1. OH-terminated α-cristobalite SiO2(101) with 4.9 single Si-OH groups per nm², band of the Si-O stretch of OH bonded to Si (mixed with the motion of the slab's own bonds; bend of OH bonded to Si; one mode per cell) at the reacting site before the step O-HfCl3* + NH3 → O-HfCl2(NH2)* + HCl (earlier: HfCl4 binds at O-H and loses Cl as HCl), 1.6 nm² cell: rev-vdW-DF2 (remark: not checked against measurements) infrared intensity (per cell, field normal to the surface) 1.2 km/mol
2. RhAl(110)/O/RhAl(110) sandwich (CsCl-type RhAl, 8 O atoms per nm²), listed from the bottom up, close-packed rows parallel: r2SCAN + Landauer transport (remark: this method missed its lab check on sharp joins of pure metals; an idealized interface; a lower structure may exist) specific resistance 4.56 fΩ m², mean electron reflection probability 65.4 %, Landauer conductance per area 0.1433 ×10¹⁵ S/m²
3. gas-phase reaction Ge(SiMe3)4 → Ge(SiMe3)3 + SiMe3: a collision-limit estimate on r2SCAN-D4//PBE0-D3(BJ) (remark: not checked against measurements) log10 of an upper bound on the high-pressure rate constant in s⁻¹ (200 °C) -10.0, log10 of an upper bound on the high-pressure rate constant in s⁻¹ (300 °C) -4.5, log10 of an upper bound on the high-pressure rate constant in s⁻¹ (400 °C) -0.6
4. Cl on O's site in amorphous In-Zn oxide (In:Zn = 1:1), mean over sites, Fermi level at the conduction band minimum, against ½Cl2 and ½O2: HISS (remark: a learned potential made the glass; not checked against measurements; the sites that gave a value needn't be typical; some sites trap no further electrons; some of its traps are shallow in r2SCAN, and may ionise in a larger cell) formation energy (charge -1) 3.19 eV